NbWS<sub>2</sub>Se<sub>2</sub>, freestanding sheet, +0.75% biaxial strain in its plane | r²SCAN+SOC (remark: doubtful) | WF: 5.51 eV
HfVSe<sub>4</sub>, freestanding sheet | HSE06 hybrid DFT (remark: doubtful: this k-mesh is coarse for a metal) | WF: 5.90 eV